SnMgKRbTe4 [I222] / PBEsol / volume 34 Å³ per atom
MoScO2 [R-3m] / HSE06 (remark: doubtful: it includes the strain energy of another functional's geometry) / formation energy -2.1 eV per atom
Co4Ni [Immm], (001) surface, 6.1 Å film / PBEsol / mean distance to the nearest neighbour 2.361 Å / distance between the film's outermost nuclei 4.694 Å / shortest distance between two atoms 2.347 Å
chalcopyrite InAgS2, titanium substituting for silver, site fraction 1/8 / HSE06 (remark: doubtful: it includes the strain energy of another functional's geometry) / substitution energy -0.5 eV
SnGaIr2Sr [P4/nmm], neutral carbon in an interstitial position, 30-atom supercell, referenced to the pure elements / PBEsol / formation energy 2.0 eV
InGaBAs3 [P1], Zn substituting for Ga (site 2 of 2), 1 in 4 / r²SCAN / lattice constant a 3.785 Å / lattice constant b 6.880 Å / lattice constant c 10.31 Å / mean distance from the doped site to its 4 nearest neighbours 2.420 Å / change in volume per atom -1.132 %
Ni2YMgSi2 (11-20) surface [P-3m1], 6.0 Å slab / MACE-MPA-0 (machine-learned potential) / surface energy 1.4 J/m²
IrV2Ti [Ama2] / r²SCAN / volume 14 Å³ per atom